Simulation summary

trigonal Ba2SrFe2SnO9 (P-3m1) by r²SCAN -> density of states within about 0.4 eV of the Fermi level 0.111 states/eV per atom, spin polarisation near the Fermi level 61.26 %, shear modulus (Hill average) 95.06 GPa, Young's modulus (Hill average) 238.2 GPa, elastic constant C11 298.0 GPa, elastic constant C12 96.45 GPa
monoclinic Ti3MoCo2SiGe2 (Pm) by SevenNet-0 (machine-learned potential) (remark: doubtful: the cell and its end members may not have kept one structure) -> energy of mixing from Ti3MoCo2Si3 and Ti3MoCo2Ge3 in the Amm2 structure -1.425 meV/atom
tetragonal Ir2Zn2B(1 0 0) surface (P4/mbm), 5.7 Å slab by HSE -> work function 4.33 eV
Zr2AlC (Cmcm) by SOGGA -> density of states within about 0.4 eV of the Fermi level 0.418 states/eV per atom
rhombohedral MgZn6Te7 (R3m), V_Zn^{0} (site 6 of 6), supercell of 42 atoms by r²SCAN (remark: doubtful) -> calculated widest gap near the Fermi level 1.468 eV
orthorhombic CaPdAl2Ge (Fmm2) by r²SCAN -> density of states within about 0.4 eV of the Fermi level 0.231 states/eV per atom, shear modulus (Hill average) 51.41 GPa, Young's modulus (Hill average) 128.8 GPa, Poisson's ratio (Hill average) 0.253, longitudinal speed of sound in a polycrystal 5.699 km/s, transverse speed of sound in a polycrystal 3.279 km/s
orthorhombic LiNb2O4 (Pnnm), V_O^{0} (4-fold site), 28-atom simulation cell, with respect to the elemental phases by GGA-PBEsol -> formation energy 5.32 eV
tetragonal Pt3Cu4(1 0 0) surface (I4/mmm), 6.8 Å slab by GGA-PBEsol -> work function 4.85 eV
tetragonal NbGa(1 0 1) surface (I4_1/amd), 10.7 Å slab by HSE -> work function 3.91 eV
tetragonal ZnCuO2 (P4/mmm) by LDA+U -> calculated band gap 0.00 eV
Hf2TiOs (P4/mmm) by WC -> density of states within about 0.4 eV of the Fermi level 1.138 states/eV per atom
Ba2CN2Br2 (C2/m), neutral Br interstitial, 28-atom cell by LDA -> calculated widest gap near the Fermi level 3.603 eV, calculated gap between filled and empty levels 0.000 eV